{"compound": "tantalum nickel germanide Ta4NiGe", "space_group": "P4/mcc", "method": "r2SCAN", "formation energy [eV per atom]": -0.3}
{"compound": "Y16Hf8N23F", "space_group": "Immm", "system": "no spin", "method": "r2SCAN", "formation energy [eV per atom]": -2.0}
{"compound": "manganese gallium nitride Mn7GaN2", "space_group": "Fm-3m", "method": "r2SCAN", "formation energy [eV per atom]": -0.4}
{"compound": "indium(III) oxide (In2O3)", "space_group": "Pnma", "method": "r2SCAN", "formation energy [eV per atom]": -1.6, "lab value": "In2O3 (C-M2O3 type, Ia-3): formation enthalpy -926 kJ/mol (298 K)"}
{"compound": "praseodymium aluminum oxide PrAl22O34", "space_group": "P1", "method": "r2SCAN", "formation energy [eV per atom]": -3.3}
{"compound": "calcium rhodium germanide CaRhGe3", "space_group": "I4mm", "method": "r2SCAN", "formation energy [eV per atom]": -0.6}
{"compound": "Ce3S4", "space_group": "I-43d", "method": "r2SCAN", "formation energy [eV per atom]": -2.4, "lab value": "formation enthalpy -1652.7 kJ/mol (cubic, 298 K)"}
{"compound": "lanthanum nickel silicide LaNi2Si", "space_group": "Cmcm", "method": "r2SCAN", "formation energy [eV per atom]": -0.6}
{"compound": "neodymium zinc silicide Nd3Zn4Si4", "space_group": "Immm", "method": "r2SCAN", "formation energy [eV per atom]": -0.6}
{"compound": "intermetallic Ir2ZrIn", "space_group": "I4/mmm", "method": "r2SCAN", "formation energy [eV per atom]": -0.7}
{"compound": "BGGS (BaGa2GeS6)", "space_group": "P1", "method": "r²SCAN+rVV10", "formation energy [eV per atom]": -1.1}
{"compound": "Zn2InSbO6", "space_group": "R3", "method": "r²SCAN+rVV10", "formation energy [eV per atom]": -1.7}